Simulation summary

DFT-r2SCAN run on Si dangling bond (backed by two Si and one O) with added F near the interface of Al-doped HfO2/SiO2 on Si(001), top interface SiO2/Si(001), no. 1, 0.6 Å on the Si side (remark: one site in one model; the site was built around H, so may be tight; a lower structure may be missing; not checked against measurements) finished: E_b (positive if bound) vs. F_i at a depth of 6.6 Å in Si, at E_F = E_v(Si) = 3.03 eV, binding energy E_b vs. F_i located 6.6 Å into the Si (E_F at mid-gap of Si, positive = bound) = 3.49 eV, energy released on capture of an interstitial F atom from 6.6 Å inside the Si (E_C − E_F = 0 in Si) = 3.53 eV